Calculations on CsCuPS4 (I4/mcm) with r2SCAN+rVV10 yield a mn* parallel to the (001) plane of 7.3 m_e and an electron m* (∥ c) of 1.7 m_e.

With r2SCAN+rVV10, we obtain for C₂₅H₃₁O₂Rh (P1) an electron m* at 2° relative to [011̄] of 6.6 m_e.

Calculations on pure-silica chabazite (O₂Si) with r2SCAN yield a mn* parallel to the (001) plane of 0.71 m_e and an electron m* (∥ c) of 0.72 m_e. As measured, O2Si (amorphous) has an electron mass of 0.5 m_e (film, tunnelling effective mass, thermally grown thin oxide, Fowler-Nordheim tunnelling).

Calculations on rubidium potassium magnesium chloride (Rb₂KMg₂Cl₇) (I4/mmm) with r2SCAN+rVV10 yield a mn* parallel to the (001) plane of 0.40 m_e and an electron m* (∥ c) of 0.52 m_e.

With r2SCAN, we obtain for erbium sulfide (Er₂S₃) (Pnma) an electron effective mass along b of 0.35 m_e, an electron m* (∥ c) of 0.48 m_e and an effective mass of electrons along the crystallographic a axis of 0.56 m_e.

With r2SCAN, we obtain for FK₅O₁₃Si₄Y₂ (P2₁/m) a me* at 14° from the (100) plane normal of 0.52 m_e, an electron effective mass along b of 0.55 m_e and an electron effective mass at 14° from the c axis of 0.59 m_e.

With r2SCAN, we obtain for AsCuO₆Zn₂ (C2/c) an electron effective mass along b of 1.1 m_e, an electron effective mass at 14° from the c axis of 4.1 m_e and a me* at 14° from the (100) plane normal of 15 m_e.

Calculations on Zn2P4O12·8H2O (P-1) with r2SCAN yield an electron m* at 17° relative to [11̄0] of 0.50 m_e, an electron effective mass at 15° from the c axis of 0.51 m_e and an electron m* at 26° relative to [111] of 0.53 m_e.

With r2SCAN+rVV10, we obtain for NH4AgWS4 (I-4) a mn* parallel to the (001) plane of 1.7 m_e and an electron m* (∥ c) of 2.5 m_e.

Calculations on Ba₅O₂P₂ (Ima2) with r2SCAN+rVV10 yield an effective mass of electrons along the crystallographic a axis of 0.30 m_e, an electron m* (∥ c) of 0.51 m_e and an electron effective mass along b of 0.59 m_e.

With r2SCAN+rVV10, we obtain for Ga₂H₂O₉STe (P2₁/m) an electron effective mass along b of 1.6 m_e, a me* at 3° from the (100) plane normal of 5.6 m_e and an electron effective mass at 3° from the c axis of 14 m_e.

With r2SCAN+rVV10, we obtain for potassium platinum protactinium selenide (KPtPaSe₃) (Cmcm) an effective mass of electrons along the crystallographic a axis of 4.6 m_e.